DFT results

LDA gives ZrHf2Se5S [Cm] (remark: doubtful: it includes the strain energy of another functional's geometry) a formation energy referenced to the P-31m phases of ZrHf2Se6 and ZrHf2S6 of 1.109 meV per atom.